{"formula": "amorphous InGaZnO4", "case": "O atom (bonded to 2 In and 1 Ga; to 1 In and 2 Ga without the defect; 3.38 Å from the defect) at interstitial H (charge -1; as a hydroxyl; nearest metals Ga at 2.3 Å, In at 2.4 Å, Ga at 2.4 Å, Ga at 2.6 Å and In at 3.0 Å)", "xc": "LAK on r2SCAN geometries", "remark": "such values missed their lab check; a learned potential made the glass; metals trap two of the electrons, and in HSE06 such forms are almost never as stable as charge +1; includes a lasting rearrangement of the glass; the sign means little, as η is near 1", "¹⁷O quadrupole coupling C_Q (eQV_zz/h) [MHz]": 4.77}